{"compound": "Ce2O2IBr", "space_group": "P4mm", "method": "r²SCAN+U shifted to the HSE06 gap", "static index of refraction (electronic only)": 1.96, "ε_inf": 3.84, "refractive index at a wavelength of 589 nm": 1.99, "long-wavelength Δn": 0.083, "birefringence at 589 nm": 0.089, "Vd": 38}
{"compound": "RbCeCdSe3", "space_group": "Cmcm, #63", "method": "r²SCAN+rVV10 shifted to the HSE06 gap", "static index of refraction (electronic only)": 2.12, "ε_inf": 4.52, "refractive index at a wavelength of 589 nm": 2.19, "long-wavelength Δn": 0.093, "birefringence at 589 nm": 0.107, "Vd": 22}
{"compound": "Y3CoAlS7", "space_group": "P63, #173", "method": "r²SCAN shifted to the HSE06 gap", "static index of refraction (electronic only)": 2.40, "refractive index at a wavelength of 589 nm": 2.52, "long-wavelength Δn": 0.084, "birefringence at 589 nm": 0.157, "direct absorption onset at α = 1 μm⁻¹ [eV]": 2.57}
{"compound": "Ta(PO4)2", "space_group": "Pnma, #62", "method": "r²SCAN shifted to the HSE06 gap", "static index of refraction (electronic only)": 2.27, "refractive index at a wavelength of 589 nm": 1.27}